Computed values

According to HSE12, a (110)-oriented surface of Zn2HgS3 (Cmc21) (7.6 Å film) has a theoretical bandgap of 3.15 eV. At the DFT (PBEsol) level, a (001)-oriented surface of Sc2N (I41/amd) (9.5 Å film) shows a surface energy σ of 1.35 J m⁻².